NbTa$_9$O$_{25}$ (100) surface (space group I$\bar{4}$), outermost layer half a plane of O, subsurface TaO, from the bulk band edges by HSE → electron affinity 4.09 eV
Y$_2$CaO$_4$ (100) surface (space group Pnma), outermost layer half a plane of Ca, subsurface O, O, Y, YO, O, O, YO, Y, O, O, 2 Ca and O by r²SCAN → outer atoms move out from slab middle (Ca) -0.26 Å
Sr$_2$CuAs$_2$O$_8$ (001) surface (space group C2/m), outermost layer O, subsurface O and Sr, from the bulk band edges by HSE → electron affinity 3.36 eV
Heusler Pd2TiAl (space group Fm-3m), (100) surface, ending in 2 Pd over TiAl by r²SCAN → work function 4.61 eV